r2SCAN+rVV10 gives the reaction NH2(surface) + HCl(g) → Cl(surface) + NH3(g) on AlN(10-10), with one NH2 on each top Al and one H on each top N, after replacing 1.1 NH2 per nm² by Cl (simulation cell with a 0.93 nm² cross-section parallel to the surface) (remark: not checked against measurements) a mean ΔE$_{rxn}$ from zero up to this coverage of -1.04 eV.

HSE06//r2SCAN+rVV10 gives the reaction N(surface) + 3 HF(g) → 3 F(surface) + NH3(g) on F/NH-terminated β-Si$_3$N$_4$(0001) surface (6.0 F and 6.0 NH per nm²) after replacement of 2.0 N atoms per nm² with 3 F each (simulation cell with a 1.50 nm² cross-section parallel to the surface) (remark: not checked against measurements; a rebuilt layer, which a real surface needn't reach) a mean ΔE$_{rxn}$ from zero up to this coverage of -2.26 eV and an incremental reaction energy, averaged from 1.3 per nm² up to this coverage of -2.95 eV.

rev-vdW-DF2//r2SCAN+rVV10 predicts that the reaction HF(g) → F(surface) + 1/2 H2(g) on clean Mo(110) surface after uptake of 14.3 F atoms/nm² (simulation cell with a 0.84 nm² cross-section parallel to the surface) (remark: r2SCAN+rVV10 missed its lab check) has a mean ΔE$_{rxn}$ from zero up to this coverage of -1.24 eV.

HSE06//r2SCAN+rVV10 gives the reaction O(surface) + F2(g) → 2 F(surface) + 1/2 O2(g) on F-containing a-Al$_2$O$_3$ after O → 2 F exchange at 5.4 O/nm² (rearranged structure) (simulation cell with a 1.11 nm² cross-section parallel to the surface) (remark: not checked against measurements; a rebuilt layer, which a real surface needn't reach; one patch of a glass that a learned potential made) a mean ΔE$_{rxn}$ from zero up to this coverage of -4.49 eV.

rev-vdW-DF2//r2SCAN+rVV10 gives the reaction O(surface) + Cl2(g) → 2 Cl(surface) + 1/2 O2(g) on rearranged configuration of clean monoclinic HfO$_2$(001) after Cl-for-O substitution (2.8 O nm⁻², 2 Cl per O) (simulation cell with a 1.05 nm² cross-section parallel to the surface) (remark: not checked against measurements; a rebuilt layer, which a real surface needn't reach) a mean ΔE$_{rxn}$ from zero up to this coverage of -1.03 eV.

RPBE//r2SCAN+rVV10 predicts that the reaction H(surface) + HBr(g) → Br(surface) + H2(g) on Si(100)-(2×1), with one H on each dimer atom, after replacing 5.1 H per nm² by Br (1.18 nm² cell) (remark: r2SCAN+rVV10 missed its lab check on metals) has a mean ΔE$_{rxn}$ from zero up to this coverage of -0.61 eV and an incremental reaction energy, averaged from 3.4 per nm² up to this coverage of -0.47 eV.

RPBE//r2SCAN+rVV10 gives the reaction H(surface) + 1/2 Cl2(g) → Cl(surface) + 1/2 H2(g) on Si$_{0.5}$Ge$_{0.5}$(100)-(2×1) with one H per dimer atom, after substituting Cl for 0.8 H per nm² (simulation cell with a 1.23 nm² cross-section parallel to the surface) (remark: r2SCAN+rVV10 missed its lab check on metals; one random arrangement of the alloy) a mean ΔE$_{rxn}$ from zero up to this coverage of -1.57 eV.

rev-vdW-DF2//r2SCAN+rVV10 predicts that the reaction F(g) → F(surface) on clean Cu(110) surface after uptake of 5.6 F atoms/nm² (simulation cell with a 0.72 nm² cross-section parallel to the surface) (remark: r2SCAN+rVV10 missed its lab check) has a mean ΔE$_{rxn}$ from zero up to this coverage of -4.28 eV.

r2SCAN+rVV10 gives the reaction 1/2 I2(g) → I(surface) on (010) face of orthorhombic NiSi (Pnma, b shortest), initially bare, with iodine adsorbed at an areal density of 7.1 atoms nm⁻² (simulation cell with a 1.13 nm² cross-section parallel to the surface) (remark: not checked against measurements; a rebuilt layer, which a real surface needn't reach; the starting surface has a lower form) a mean ΔE$_{rxn}$ from zero up to this coverage of -1.58 eV and an incremental reaction energy, averaged from 3.5 per nm² up to this coverage of -1.43 eV.

RPBE//r2SCAN+rVV10 predicts that the reaction F(g) → F(surface) on F-covered TiN(100) at a coverage of 16.8 F atoms/nm², starting from the clean surface (simulation cell with a 0.71 nm² cross-section parallel to the surface) (remark: not checked against measurements; a rebuilt layer, which a real surface needn't reach; the slab may be too thin) has a mean ΔE$_{rxn}$ from zero up to this coverage of -4.56 eV.

r2SCAN+rVV10 gives the reaction 1/2 F2(g) → F(surface) on clean Ir(111) surface after uptake of 5.2 F atoms/nm² (simulation cell with a 0.76 nm² cross-section parallel to the surface) (remark: this method missed its lab check) a mean ΔE$_{rxn}$ from zero up to this coverage of -2.64 eV and an incremental reaction energy, averaged from 3.9 per nm² up to this coverage of -2.61 eV.

RPBE//r2SCAN+rVV10 predicts that the reaction H(g) → H(surface) on clean W(110) surface after uptake of 14.2 H atoms/nm² (simulation cell with a 0.85 nm² cross-section parallel to the surface) (remark: r2SCAN+rVV10 missed its lab check) has a mean ΔE$_{rxn}$ from zero up to this coverage of -2.86 eV.

HSE06//r2SCAN+rVV10 predicts that the reaction O(surface) + Br2(g) → 2 Br(surface) + 1/2 O2(g) on initially bare rutile TiO2(110), after replacing 1.7 O per nm² by 2 Br each (1.15 nm² cell) (remark: not checked against measurements; a rebuilt layer, which a real surface needn't reach; sensitive to the slab's thickness) has a mean ΔE$_{rxn}$ from zero up to this coverage of 0.66 eV.

r2SCAN+rVV10 gives the reaction H2O(g) → O(surface) + H2(g) on clean Al(100) surface after uptake of 25.1 O atoms/nm² (simulation cell with a 1.27 nm² cross-section parallel to the surface) (remark: this method missed its lab check; a rebuilt layer, which a real surface needn't reach) a mean ΔE$_{rxn}$ from zero up to this coverage of -2.76 eV.

HSE06//r2SCAN+rVV10 gives the reaction HCl(g) → HCl(surface, split or whole) on hydroxylated m-ZrO$_2$($\bar{1}$11) (4.5 bridging OH/nm²) after adsorption of 6.0 HCl/nm² (simulation cell with a 1.33 nm² cross-section parallel to the surface) (remark: not checked against measurements; a rebuilt layer, which a real surface needn't reach) a mean ΔE$_{rxn}$ from zero up to this coverage of -1.09 eV and an incremental reaction energy, averaged from 4.5 per nm² up to this coverage of -0.22 eV.

rev-vdW-DF2//r2SCAN+rVV10 predicts that the reaction O(surface) + 2 HF(g) → 2 F(surface) + H2O(g) on rearranged form of fluorinated β-Ga2O3(010), with terminal F and bridging F, after replacing 4.4 O per nm² by 2 F each (simulation cell with a 1.37 nm² cross-section parallel to the surface) (remark: not checked against measurements; a rebuilt layer, which a real surface needn't reach) has a mean ΔE$_{rxn}$ from zero up to this coverage of -0.81 eV and an incremental reaction energy, averaged from 2.9 per nm² up to this coverage of -0.68 eV.

r2SCAN+rVV10 gives the reaction O(g) → O(surface) on clean Ru(0001) surface after uptake of 15.9 O atoms/nm² (simulation cell with a 0.76 nm² cross-section parallel to the surface) (remark: this method missed its lab check) a mean ΔE$_{rxn}$ from zero up to this coverage of -5.28 eV.

r2SCAN+rVV10 gives the reaction O(surface) + 2 HCl(g) → 2 Cl(surface) + H2O(g) on (111)-oriented bixbyite In$_2$O$_3$ with 1.7 oxygen atoms per nm² of its clean surface exchanged for chlorine at 2 Cl per O (simulation cell with a 1.78 nm² cross-section parallel to the surface) (remark: not checked against measurements) a mean ΔE$_{rxn}$ from zero up to this coverage of -3.10 eV and an incremental reaction energy, averaged from 0.6 per nm² up to this coverage of -3.03 eV.

rev-vdW-DF2//r2SCAN+rVV10 gives the reaction 1/2 Cl2(g) → Cl(surface) on clean Ni(111) surface after uptake of 6.4 Cl atoms/nm² (simulation cell with a 0.62 nm² cross-section parallel to the surface) (remark: r2SCAN+rVV10 missed its lab check; its electronic state is in doubt) a mean ΔE$_{rxn}$ from zero up to this coverage of -2.18 eV and an incremental reaction energy, averaged from 4.8 per nm² up to this coverage of -2.17 eV.

RPA@PBEsol//r2SCAN+rVV10 predicts that the reaction HCl(g) → HCl(surface, split or whole) on initially bare bixbyite Y$_2$O$_3$(111) surface at an adsorbed HCl coverage of 0.5 nm⁻² (simulation cell with a 1.94 nm² cross-section parallel to the surface) (remark: not checked against measurements) has a mean ΔE$_{rxn}$ from zero up to this coverage of -3.37 eV.

RPBE//r2SCAN+rVV10 gives the reaction O(surface) + F2(g) → 2 F(surface) + 1/2 O2(g) on initially bare wurtzite ZnO(10-10), after replacing 3.0 O per nm² by 2 F each (1.34 nm² cell) (remark: not checked against measurements) a mean ΔE$_{rxn}$ from zero up to this coverage of -4.41 eV.

RPBE//r2SCAN+rVV10 gives the reaction F(g) → F(surface) on F-decorated MoS$_2$ single layer, 1.4 F adatoms per nm² (simulation cell with a 1.40 nm² cross-section parallel to the surface) (remark: not checked against measurements) a mean ΔE$_{rxn}$ from zero up to this coverage of -1.52 eV.

r2SCAN+rVV10 gives the reaction HF(g) → HF(surface, split or whole) on hydroxylated α-cristobalite SiO$_2$(101) with 4.9 single silanols per nm², after adsorption of 4.9 HF per nm² (simulation cell with a 1.63 nm² cross-section parallel to the surface) (remark: not checked against measurements) a mean ΔE$_{rxn}$ from zero up to this coverage of -0.88 eV and an incremental reaction energy, averaged from 3.7 per nm² up to this coverage of -0.70 eV.

RPBE//r2SCAN+rVV10 predicts that the reaction HF(g) → F(surface) + 1/2 H2(g) on F-covered InP(110) at a coverage of 8.2 F atoms/nm², starting from the clean surface (simulation cell with a 1.47 nm² cross-section parallel to the surface) (remark: r2SCAN+rVV10 missed its lab check on metals; a rebuilt layer, which a real surface needn't reach) has a mean ΔE$_{rxn}$ from zero up to this coverage of -0.38 eV.

r2SCAN+rVV10 predicts that the reaction H(g) → H(surface) on initially bare CoSi2(111), ending in a Si-Co-Si trilayer, after adsorbing 16.4 H per nm² (1.10 nm² cell) (remark: not checked against measurements) has a mean ΔE$_{rxn}$ from zero up to this coverage of -2.68 eV.